Simulation summary

Q: What does DFT-PBEsol give for Ti3NiO [Cmcm]?
A: The magnetic moment per atom is 0.00 μB per atom.

Q: What does r2SCAN+rVV10 give for CuTaS3 [Pnma]?
A: The magnetic moment per atom is 0.00 μB per atom.

Q: What does DFT-HSE06 give for PbZr2O2 [I4/mmm]?
A: The magnetic moment per atom is 0.00 μB per atom.

Q: What does DFT-r2SCAN give for Hf2GaN [P63/mmc]?
A: The magnetic moment per atom is 0.00 μB per atom.

Task: estimate the DFT-r2SCAN result for TiGeO4 [P-421m].
Answer: magnetic moment per atom 0.00 μB per atom

Task: estimate the r2SCAN+U result for CuNbO3F [P-1].
Answer: magnetic moment per atom 0.00 μB per atom

Q: What does DFT-HSE06 give for Bi3SbS6 [P21/m]?
A: The magnetic moment per atom is 0.00 μB per atom.

Q: What does r2SCAN+rVV10 give for α-BaZr(PO4)2 [C2/m]?
A: The magnetic moment per atom is 0.00 μB per atom.

Task: estimate the DFT-r2SCAN result for BeZnPb2As4 [I-4].
Answer: magnetic moment per atom 0.00 μB per atom

Task: estimate the DFT-r2SCAN result for Pr2Mn3CoGe4 [P-4m2] (remark: 4f moments left out).
Answer: magnetic moment per atom 0.45 μB per atom

Q: What does r2SCAN+U give for CoF3 [C2/c]?
A: The magnetic moment per atom is 0.00 μB per atom.

Q: What does r2SCAN+rVV10 give for AgBiSCl2 [Cmcm]?
A: The magnetic moment per atom is 0.00 μB per atom.

Task: estimate the r2SCAN+rVV10 result for CuMgInTe3 [Cm].
Answer: magnetic moment per atom 0.00 μB per atom

Q: What does DFT-r2SCAN give for Na2BaSi2O6 [P21]?
A: The magnetic moment per atom is 0.00 μB per atom.

Q: What does r2SCAN+rVV10 give for MgHgTe2 [Pmn21]?
A: The magnetic moment per atom is 0.00 μB per atom.

Q: What does DFT-r2SCAN give for Li2O [Fm-3m]?
A: The magnetic moment per atom is 0.00 μB per atom.